Computed values

crystal; symmetry; method; volume [Å³ per atom]
Sr3In2Ge; Cmcm; r2SCAN+rVV10; 33.1